Simulation summary

| Crystal | Space group | Case | Method | Remark | Result |
|---|---|---|---|---|---|
| theta-Al2O3 | C2/m | Hf on Al's site next to Si on Al's site, in its lowest form at each charge | DFT-r2SCAN | not checked against measurements | relaxation volume (charge -2, Fermi level at the valence band top) 15.6 Å³; relaxation volume (charge -2, Fermi level at the conduction band bottom) 1.3 Å³; slope of the formation energy with tensile biaxial strain in the (001) plane (charge -2, Fermi level at the valence band top) -155 meV/%; slope of the formation energy with tensile strain under uniaxial stress along [100] (charge -2, Fermi level at the valence band top) -1 meV/% |
| 4H-SiC | - | nearest-neighbor Mg_{Si}–Va_{C} pair, most favourable atomic arrangement for each defect charge | DFT-HSE06 | not checked against measurements | relaxation volume (charge 0) 4.2 Å³; slope of the formation energy with tensile biaxial strain in the (001) plane (charge 0) -116 meV/%; slope of the formation energy with tensile strain under uniaxial stress along [100] (charge 0, minimum over orientations) -57 meV/%; slope of the formation energy with tensile strain under uniaxial stress along [100] (charge 0, maximum over orientations) -40 meV/% |
| Si-I | - | nearest-neighbor C_{Si}–Pt_{Si} pair, most favourable atomic arrangement for each defect charge | DD-r2SCAN | - | relaxation volume (charge -1, Fermi level at the valence band top) -27.4 Å³; relaxation volume (charge -1, Fermi level at the conduction band bottom) -24.7 Å³; slope of the formation energy with tensile biaxial strain in the (001) plane (charge -1, Fermi level at the valence band top, minimum over orientations) 187 meV/%; slope of the formation energy with tensile biaxial strain in the (001) plane (charge -1, Fermi level at the valence band top, maximum over orientations) 268 meV/%; slope of the formation energy with tensile strain under uniaxial stress along [110] (charge -1, Fermi level at the valence band top, minimum over orientations) 47 meV/%; slope of the formation energy with tensile strain under uniaxial stress along [110] (charge -1, Fermi level at the valence band top, maximum over orientations) 198 meV/% |
| wurtzite AlN | P63mc | nearest-neighbor Sc_{Al}–Si_{Al} pair, most favourable atomic arrangement for each defect charge | DFT-HSE06 | not checked against measurements | relaxation volume (charge -1, Fermi level at the valence band top) 8.6 Å³; relaxation volume (charge -1, Fermi level at the conduction band bottom) 1.6 Å³; slope of the formation energy with tensile biaxial strain in the (001) plane (charge -1, Fermi level at the valence band top) -259 meV/%; slope of the formation energy with tensile strain under uniaxial stress along [100] (charge -1, Fermi level at the valence band top, minimum over orientations) -112 meV/%; slope of the formation energy with tensile strain under uniaxial stress along [100] (charge -1, Fermi level at the valence band top, maximum over orientations) -71 meV/% |
| monoclinic HfO2 | P21/c | Ta on Hf's site next to interstitial N, in its lowest form at each charge | DFT-r2SCAN | the pair may not be bound; not checked against measurements | relaxation volume (charge +3, Fermi level at the valence band top) 0.7 Å³; relaxation volume (charge +3, Fermi level at the conduction band bottom) 3.3 Å³ |
| diamond-cubic Ge | - | nearest-neighbor Ga_{Ge}–F_{i} pair, most favourable atomic arrangement for each defect charge | DD-r2SCAN | - | relaxation volume (charge 0) 16.9 Å³; slope of the formation energy with tensile biaxial strain in the (001) plane (charge 0, minimum over orientations) -102 meV/%; slope of the formation energy with tensile biaxial strain in the (001) plane (charge 0, maximum over orientations) -101 meV/%; slope of the formation energy with tensile strain under uniaxial stress along [110] (charge 0, minimum over orientations) -82 meV/%; slope of the formation energy with tensile strain under uniaxial stress along [110] (charge 0, maximum over orientations) -18 meV/% |